DFT results

Crystal & Space group & Method & Spin polarization around the Fermi energy [%] & Largest single-site spin moment (m_max) [Bohr magnetons] \\
\hline
Fe₆CoNi & P4/mmm & GGA-PBEsol & -38.59 & 2.555 \\